Computed values

Within PBE0-D3(BJ)//ωB97X-D3(BJ), the InI2⁻ + H dissociation channel of electron attachment to an isolated InHI2 molecule (remark: not checked against measurements) is found to have a 0 K thermochemical limit for the reaction of -0.65 eV.

the gas-phase dissociative ionization e⁻ + RuF2Cl → RuFCl + F⁺ + 2 e⁻ was studied in B2GP-PLYP-D3(BJ)//ωB97X-D3(BJ) (remark: not checked against measurements), where its 0 K thermochemical limit for the reaction equals 20.70 eV.

the gas-phase dissociative electron attachment e⁻ + As(OEt)3 → As(OEt)2 + OEt⁻ was studied in ωB97M-V//ωB97X-D3(BJ) (remark: not checked against measurements), where its 0 K thermochemical limit for the reaction equals 1.71 eV.

Within ωB97M-V//ωB97X-D3(BJ), the CClI⁻ + Cl dissociation channel of electron attachment to an isolated CCl2I molecule (remark: not checked against measurements) is found to have a 0 K thermochemical limit for the reaction of 1.11 eV.

Within r²SCAN-D4//ωB97X-D3(BJ), the gas-phase dissociative electron attachment e⁻ + PtHMe3 → PtMe3⁻ + H (remark: not checked against measurements) is found to have a 0 K thermochemical limit for the reaction of 0.54 eV.

Within ωB97M-V//ωB97X-D3(BJ), the gas-phase dissociative electron attachment e⁻ + RuF2(OH) → RuF(OH)⁻ + F (remark: not checked against measurements) is found to have a 0 K thermochemical limit for the reaction of 1.74 eV.

Within ωB97M-V//ωB97X-D3(BJ), the loss of Br⁻ from MnBr(CO) on gas-phase electron attachment to leave neutral Mn(CO) (remark: not checked against measurements; a ligand is only loosely held, with no true bond) is found to have a 0 K thermochemical limit for the reaction of 0.04 eV.

the NbH3⁻ + H dissociation channel of electron attachment to an isolated NbH4 molecule was studied in CCSD(T)//ωB97X-D3(BJ) (remark: not checked against measurements), where its 0 K thermochemical limit for the reaction equals 1.40 eV.

Within B2GP-PLYP-D3(BJ)//ωB97X-D3(BJ), the reaction AlH3(OH2)(g) + e⁻ → AlH2(OH2)⁺(g) + H(g) + 2e⁻ (remark: not checked against measurements) is found to have a 0 K thermochemical limit for the reaction of 9.18 eV.

Within ωB97M-V//ωB97X-D3(BJ), the reaction IrCl(CO)(g) + e⁻ → Ir(CO)⁺(g) + Cl(g) + 2e⁻ (remark: not checked against measurements) is found to have a 0 K thermochemical limit for the reaction of 11.91 eV.

the gas-phase dissociative ionization e⁻ + AlCl(NMe2) → Al(NMe2) + Cl⁺ + 2 e⁻ was studied in PBE0-D3(BJ)//ωB97X-D3(BJ) (remark: not checked against measurements), where its 0 K thermochemical limit for the reaction equals 16.40 eV.

the gas-phase ion-pair formation e⁻ + SiF2Cl → SiF2⁺ + Cl⁻ + e⁻ was studied in ωB97M-V//ωB97X-D3(BJ) (remark: not checked against measurements), where its 0 K thermochemical limit for the reaction equals 9.67 eV.

the gas-phase ion-pair formation e⁻ + Si(NEtMe)(OMe)3 → Si(NEtMe)(OMe)2⁺ + OCH3⁻ + e⁻ was studied in PBE0-D3(BJ)//ωB97X-D3(BJ) (remark: not checked against measurements), where its 0 K thermochemical limit for the reaction equals 9.22 eV.

Within CCSD(T)//ωB97X-D3(BJ), the gas-phase dissociative electron attachment e⁻ + SiHMe(OEt) → SiH(OEt)⁻ + CH3 (remark: not checked against measurements) is found to have a 0 K thermochemical limit for the reaction of 1.85 eV.

the gas-phase dissociative electron attachment e⁻ + InH(OH)2 → In(OH)2⁻ + H was studied in CCSD(T)//ωB97X-D3(BJ) (remark: not checked against measurements), where its 0 K thermochemical limit for the reaction equals 0.47 eV.

the gas-phase ion-pair formation e⁻ + dmap → (CH3)2NCH2CHO⁺ + CH3⁻ + e⁻ (parent molecule: 1-dimethylamino-2-propoxyl radical) was studied in r²SCAN-D4//ωB97X-D3(BJ) (remark: not checked against measurements), where its 0 K thermochemical limit for the reaction equals 8.27 eV.